MoSn₂O₇ (#72)
functional: r²SCAN+rVV10
calculated density: 5.14 g/cm^3
decomposition energy (negative if stable): 149 meV per atom
E_coh per atom: 5.15 eV atom⁻¹